Calculated properties

compound & symmetry & method & mean atomic volume [Å³ per atom] \\
\hline
In$_{4}$La$_{3}$Ge$_{2}$ & C2/m, #12 & DFT (r2SCAN) & 28 \\
WSTe & Aem2 & r2SCAN+rVV10 & 22 \\